Calculated properties

crystal & symmetry & theory & mean shortest distance from Ge to any other atom [Å] \\
\hline
SnGe$_4$C & Cm, no. 8 & DFT-r2SCAN & 2.262 \\